formula  space group  system  method  remark  result
AgCuAl2Te4  I-42m  -  HISS  -  stiffness matrix element C13 41.49 GPa; stiffness matrix element C33 71.05 GPa; stiffness matrix element C44 29.12 GPa; isotropic Poisson ratio (VRH) 0.312; longitudinal acoustic velocity (polycrystalline average) 3.956 km/s; polycrystalline transverse sound velocity 2.069 km/s
PtTiSe3Te  P3m1, trigonal  constrained to the HfPtSe3Te lattice  HSE06+D3(BJ)  -  electronic DOS in a window of about ±0.2 eV centered on the Fermi energy 0.237 states/eV per atom
MoNb2Ti  F-43m, cubic  -  HSE06  -  K_0 184 GPa
AgLi2Y3  P4/mmm, tetragonal  -  PBEsol  without LO-TO splitting  highest phonon wavenumber at q = 0 (without LO–TO splitting) 334 1/cm